Computed values

CaYPt (space group C2/m) was studied in r2SCAN, where its Drude plasma frequency equals 2.93 eV, its rms Fermi velocity ⟨v_F²⟩^(1/2) equals 3.16 ×10⁵ m/s, its ρ0 × λ equals 20.5 ×10⁻¹⁶ Ω m², its plasma frequency along the direction where it is lowest equals 2.55 eV, its ωp,max equals 3.21 eV and its best-axis ρλ equals 18.6 ×10⁻¹⁶ Ω m².
Within r²SCAN+rVV10, C15H16N4O2 (space group P-1) is found to have a C 2p orbital occupancy per atom of 2.8, a C 2p-band center vs. VBM (occupied states) of -4.97 eV, a H 1s orbital occupancy per atom of 0.6, a H 1s-band center vs. VBM (occupied states) of -6.12 eV, an O 2p orbital occupancy per atom of 5.0 and an O 2p-band center vs. VBM (occupied states) of -3.70 eV.